First-principles data

Task: estimate the LAK on r²SCAN geometries result for an O atom (bonded to 3 In and 1 Zn at 2.10 to 2.21 Å) in amorphous In-Zn mixed oxide with a molar In-to-Zn ratio of 5:1 (pristine, quenched model 2) (remark: such values missed their lab check; a learned potential made the glass).
Answer: quadrupole coupling C_Q of ¹⁷O -1.04 MHz

Q: What does r²SCAN+rVV10 give for SF6 adsorbed on hydroxylated monoclinic ZrO2(-111), with 4.5 bridging OH per nm² (coverage 0.75 per nm², intact)?
A: The shortest bond from adsorbate F to surface Zr is 2.68 Å and the largest change in S-F bond length on adsorption is 0.023 Å.